{"compound": "aqueous [Fe(C2H3O3)(H2O)4]²⁺", "system": "octahedral, sextet, ligand bound by 1 alcohol O and 1 carboxyl O, protonated at carboxyl O; ligand, in any protonation state: glycolate", "method": "B3LYP-D4/C-PCM with 12 explicit outer waters", "mean bond length from Fe to the ligand's alcohol O [Å]": 1.933, "mean length of the Fe–O bonds to the ligand's carboxyl donors [Å]": 2.081, "d_avg(Fe–OH₂) [Å]": 2.059, "count of donated hydrogen bonds to outer-sphere water": 9, "number of hydrogen bonds accepted from outer-sphere water molecules": 2}